- tetragonal TaNb₂W₃ intermetallic (#123): r2SCAN density of states within about 0.2 eV of the Fermi level 0.710 states/eV per atom, Drude plasma energy (mean over directions) 7.845 eV, Drude plasma energy (in the basal plane) 8.045 eV, Drude plasma energy (along c) 7.430 eV, resistivity times mean free path, ρλ (mean over directions) 6.996 10⁻¹⁶ Ω m², resistivity times mean free path, ρλ (in the basal plane) 6.659 10⁻¹⁶ Ω m²